First-principles data

PBE predicts that BaCo2AsPO8 (R3) ((0001) biaxial strain, ε = -1%) has a largest spin moment on one atom of 2.583 μB, an energy relative to the unstrained cell of 1.429 meV/atom and a mean in-plane stress, positive in tension of -1.685 GPa.
MS2 gives C40 tantalum digermanide ((0001) biaxial strain, ε = +2.25%) a calculated band gap of 0.00 eV. Experimentally, unstrained TaGe2 (C40, P6222) has a band gap of 0 eV (a metal, no gap).
PBE predicts that ordered Zr0.25Ti0.75O2 (C222) has a longest distance from Ti to its first shell of neighbours of 2.081 Å.
PBE+D3(BJ) gives Si5C3Ge2 (Imm2) ((001) biaxial strain, ε = +3%) a density of states within about 0.2 eV of the Fermi level of 0.093 states/eV per atom.
r2SCAN+rVV10 gives Pt2PdSi (platinum palladium silicide) (P2_1/m) a density of states within about 0.2 eV of the Fermi level of 0.402 states/eV per atom.
CHGNet 0.3.0+D3(BJ) (machine-learned potential) gives ordered Hf0.5Zr0.5Se2 (P2_1/m) (remark: doubtful: it relaxed to a cell whose proportions differ from the given one's by over 8%) a volume of 22.5 Å³ per atom.
PBEsol predicts that Fe3Co8Pd (P2/m) (+2% biaxial strain in the (010) plane) has a calculated band gap of 0.00 eV.
PBEsol predicts that cubic PTO has a hole mass (harmonic mean over directions) of 0.414 m_e.